DFT results

| Crystal | Space group | Case | Functional | Result |
|---|---|---|---|---|
| hcp Ru | P63/mmc, #194 | neutral single vacancy, 36-atom supercell | r²SCAN | density of states within about 0.4 eV of the Fermi level 0.825 states/eV per atom |
| rhombohedral Cu6ZrHf | R-3, #148 | (11-20) slab, 7.4 Å thin film | HSE06 | theoretical band gap 0.00 eV |
| tetragonal Cu2RhSc | P4/mmm, #123 | Mn-on-Rh substitution, 1/8 substitution | PET-OMat-S (machine-learned potential) | substitution energy 1.96 eV |
| monoclinic SnCdGe2O6 | C2/c, #15 | (001) slab, 7.9 Å thin film | HISS | theoretical band gap 2.85 eV |
| IrPt2CuAl8 | C222 | neutral Cu-on-Al antisite (next to 11 Al, 2 Cu and 2 Pt), 36-atom cell | HSE06 | density of states within about 0.4 eV of the Fermi level 0.313 states/eV per atom |
| BaCaIrGa | R3m | neutral Ga-on-Ir antisite, 28-atom cell | r²SCAN | density of states within about 0.4 eV of the Fermi level 0.748 states/eV per atom |
| tetragonal Al2Zr3 | P42/mnm, #136 | (100) slab, 11.4 Å thin film | PET-OMat-S (machine-learned potential) | surface energy 1.78 J/m² |
| monoclinic ZnMgSi2O6 | C2/c, #15 | - | r²SCAN+D3(BJ) | theoretical widest gap near the Fermi level 4.742 eV; theoretical gap between filled and empty levels 4.742 eV |